First-principles data

1. Ti2NbMoC3 in No. 8: PET-OMat-S (machine-learned potential) bulk modulus B0 221 GPa
2. MgCdZnHgS4 in No. 82: r2SCAN volume per atom 23.2 Å³/atom
3. Co2Nb3Ge4 in No. 12: PET-OMat-S (machine-learned potential) formation energy per atom -0.23 eV/atom
4. Cu3Ni2AgIn2 in No. 160: HSE06 volume per atom 14.4 Å³/atom
5. SnSi2O6 in No. 21: MACE-MPA-0 (machine-learned potential) volume per atom 16.5 Å³/atom
6. chlorogermane in No. 36, at 4 GPa: LDA lowest ω_opt(Γ) (< 0 if imaginary) 62.97 cm-1
7. ZrTaPt8 in No. 65: MACE-MPA-0 (machine-learned potential) lowest ω_opt(Γ) (< 0 if imaginary) 55.98 cm-1
8. PdSnSe4 in C2/m, started as P-1: rVV10 volume per atom 24.3 Å³/atom
9. RaMgAsH in No. 156: SCAN+rVV10 electron effective mass 0.33 m_e
10. Eu2CuAu3Ge4 in No. 21: PBEsol volume per atom 19.3 Å³/atom
11. GeSc2S2Te2 in No. 44, -0.75% uniaxial strain along [010]: PBEsol volume per atom 23.9 Å³/atom
12. Pb2TiBiSe6 in No. 148, -1% biaxial strain in the (0001) plane: HSE06 density of states N(E) averaged over approximately EF ± 0.2 eV 0.379 states/eV per atom
13. AgRu7 in No. 225: vdW-DF volume per atom 14.8 Å³/atom
14. IrAl2 in No. 225, -2% uniaxial strain along [111]: CHGNet 0.3.0 (machine-learned potential) energy relative to the unstrained structure 0.652 meV per atom, uniaxial stress (tension positive) -0.666 GPa
15. MnPt2Al in No. 65, +3% biaxial strain in the (010) plane: PBEsol (remark: not the ground state) calculated band-gap energy 0.00 eV
16. TiMoTaC3 in No. 156, at 16 GPa: PBEsol calculated band-gap energy 0.00 eV
17. GaAl3BAs5 in No. 160, R3m order with 21% unlike pairs: r2SCAN formation energy per atom -0.35 eV/atom
18. KIn3Sb2Te2 in No. 115: PBEsol (remark: doubtful: the cell is unstable against strain in DFT) elastic constant C11 50.89 GPa, elastic constant C12 11.24 GPa, elastic constant C13 21.84 GPa, elastic constant C33 46.87 GPa, elastic constant C44 -12.78 GPa
19. Pd3Se4 in No. 227: HSE12s calculated band-gap energy 0.00 eV
20. K2HgSiTe4 in No. 121, +1.5% uniaxial strain along [001]: MVS calculated smallest direct gap 1.697 eV
21. BaLuP2O8 in No. 164, +2% biaxial strain in the (0001) plane: HSE03+SOC calculated band-gap energy 0.00 eV
22. Au2InBi2 in No. 194: PET-OMat-S (machine-learned potential) elastic constant C11 60.48 GPa, elastic constant C12 57.44 GPa, elastic constant C13 42.40 GPa, elastic constant C33 73.32 GPa, elastic constant C44 -14.67 GPa
23. Ba4WSnO8 in No. 123: MACE-MPA-0 (machine-learned potential) lowest ω_opt(Γ) (< 0 if imaginary) 46.87 cm-1
24. Sc4RhNi2Zn in No. 166: SevenNet-0 (machine-learned potential) elastic constant C44 17.79 GPa, VRH Poisson's ratio 0.413, aggregate compressional wave velocity VP 4.555 km/s, transverse acoustic velocity vT in polycrystalline form 1.752 km/s, θD^el 230.4 K
25. Mo2Pt2S5Te3 in No. 156: optB88-vdW (remark: doubtful: it includes the strain energy of another functional's geometry) formation energy per atom -0.22 eV/atom
26. CaPbTe2 in P4/mmm: PET-OMAD-S (machine-learned potential) bulk modulus B0 41 GPa
27. C5H3ClN2O2 in No. 1, at 8 GPa: HSE06+BSE binding energy Eb of the lowest-energy direct exciton 1.884 eV, EX (lowest bright state) 2.627 eV
28. CsRb3P2Br10 in No. 25: PET-MAD-S 1.6 (machine-learned potential) volume per atom 36.6 Å³/atom
29. Hf4ZrS9Te in No. 156: rev-vdW-DF2 formation energy per atom -1.63 eV/atom
30. SrCo3O4 in No. 65: PBEsol+U density of states N(E) averaged over approximately EF ± 0.2 eV 0.463 states/eV per atom, spin polarization around the Fermi energy -76.45 %, largest local magnetic moment (spin contribution) 2.736 μ_B
31. As2Te5 in C2/m: r²SCAN+D3(BJ) shortest Te–X distance (X in the first shell) 2.671 Å, maximum first-shell bond length around tellurium 2.991 Å
32. Fe5Ga2Sn in I4/mmm: PBEsol volume per atom 12.4 Å³/atom